## monoclinic Al2P4Sr3 in No. 15, (101) surface plane
r2SCAN+rVV10 results
surface energy: 0.69 J/m²

## triclinic AgCu15S8Se16Si8 in No. 1
r2SCANh results
net magnetic moment: 0.00 μB per atom

## BiGaO3 in Pcca
r2SCAN, quasi-harmonic to first order results
mean linear thermal expansion at 300 K by r2SCAN: 5.5 10⁻⁶/K
mean linear thermal expansion from 300 to 1000 K by r2SCAN: 6.6 10⁻⁶/K
mean Grüneisen parameter at 300 K by r2SCAN: 0.61
thermal pressure coefficient at 300 K by r2SCAN: 1.44 MPa/K

## rhombohedral AgSc4Zn3 in No. 166, (11-20) surface plane
r²SCAN results
work function: 3.85 eV

## cubic Bi7Ni8WY8 in No. 216, (112) surface plane
r²SCAN results
surface energy: 1.21 J/m²

## Sc2SnO in Pnma
r2SCAN+rVV10 results
density: 4.84 g/cm³
energy above competing phases: 97 meV/atom
cohesive energy: 5.67 eV/atom
states at Fermi level: 0.42 per eV per atom

## In2S3 in I41/amd, Ca on In's site
r2SCAN, against HSE06's band edges results
defect's donor level, below the conduction-band bottom: 1.10 eV
defect's acceptor level, above the valence-band top: 0.77 eV
defect's deepest level, from the nearer band edge: 0.77 eV

## monoclinic barium tellurite (BaTeO3) in No. 11, (001) surface plane
r²SCAN results
semilocal electron affinity: 2.14 eV
semilocal ionisation energy: 5.31 eV

## rhombohedral AuPt in No. 166
r²SCAN results
shear modulus: 47 GPa
Young's modulus: 131 GPa

## triclinic AuClO3Te in No. 2
r2SCAN+rVV10 results
formation energy: -0.70 eV per atom

## full-Heusler AlCo2Fe
r²SCAN results
spin polarisation of the current, negative for the minority spin: 99 %
lowest plasma frequency of any direction: 5.74 eV
highest plasma frequency of any direction: 5.74 eV
resistivity times mean free path: 13.0 10⁻¹⁶ Ω m²
resistivity times mean free path, along the best axis: 13.0 10⁻¹⁶ Ω m²
resistivity times mean free path, along the worst axis: 13.0 10⁻¹⁶ Ω m²

## CuInTe2 in I-42d
r2SCAN+rVV10 results
density: 6.03 g/cm³
energy above competing phases: -29 meV/atom
cohesive energy: 3.26 eV/atom
experiment: density = 6 g/cm³ (chalcopyrite), cohesive energy = 2.78 eV per atom (heat of atomization)

## rhombohedral Al7Ta4Ti2 in No. 166, compare: mixture
LDA against the same mixture relaxed again results
energy in LDA above the mixture of its competing phases: 60 meV per atom

## cubic Laves phase W2Zr, (100) surface plane
r²SCAN results
surface energy: 3.27 J/m²

## 4H-stannic sulfide, Rh_Sn
the study of a defect in HSE06 (with r2SCAN+rVV10's lattice and size correction) results
defect's donor level by HSE06, below the conduction-band bottom: 1.41 eV
defect's acceptor level by HSE06, above the valence-band top: 0.81 eV
defect's deepest level by HSE06, from the nearer band edge: 0.81 eV

## trigonal MgS3Y2 in No. 164, V_S×, S-rich limit
r²SCAN results
formation energy: 4.72 eV

## orthorhombic Pd9Si2 in No. 62
r²SCAN results
remark: −1.03 eV on another face
adsorption energy of H less that of O by r2SCAN: -0.70 eV

## Ba8Ta7WO16N8 in P4mm
r2SCANh results
volume: 14.1 Å³ per atom

## monoclinic Ag3F7In in No. 8
r2SCAN+rVV10 results
remark: the magnetic order is undecided
net magnetic moment: 0.09 μB per atom

## monoclinic MnO6Si2Zn in No. 15, (100) surface plane
r2SCAN+U results
surface energy: 1.00 J/m²

## hexagonal Cl3RbSc in No. 194
r2SCAN+rVV10 results
shear modulus: 8 GPa
Young's modulus: 22 GPa

## Sr3SiO5 in P4/ncc
an optimally tuned hybrid (PBE-based) results
tuned share of exact exchange at short range: 28.0 %
spread of the Wannier function that it's tuned on: 1.36 Å²

## Mg2PN3 in Cmc21
HSE06 with spin-orbit coupling where it matters, at 300 K results
density-of-states mass of the electrons in HSE06: 0.40 mₑ

## orthorhombic Mg5SSe4 in No. 71
DD-RSH-CAM with spin-orbit coupling results
calculated band gap: 3.11 eV

## orthorhombic zinc tantalate (ZnTa2O6) in No. 44
HSE results
net magnetic moment: 0.00 μB per atom

## Sc11Os4 in Fm-3m, (111) surface
r²SCAN results
surface energy: 1.48 J/m²

## cubic AuCu7 in No. 225, (111) surface plane
RPBE results
adsorption energy of H by RPBE: -0.20 eV
adsorption energy of OOH by RPBE: 3.588 eV
adsorption energy of H less that of OOH by RPBE: -3.79 eV

## CdSnN2 in Pmc21
r²SCAN results
calculated band gap: 0.00 eV

## trigonal CdGeO6Te in No. 149
r2SCAN+rVV10 results
shear modulus: 63 GPa
Young's modulus: 164 GPa

## tapiolite ferrous tantalate, (100) surface plane
r²SCAN results
surface energy: 1.15 J/m²

## triclinic Ca3Co16MnO32 in No. 1
r2SCAN+U results
remark: the magnetic order is undecided
largest atomic moment: 4.32 μB
magnetisation: 0.14 T

## tetragonal Co3Pt7 in No. 123
r2SCAN+rVV10 results
density: 18.33 g/cm³
energy above competing phases: 6 meV/atom
cohesive energy: 5.92 eV/atom
states at Fermi level: 0.67 per eV per atom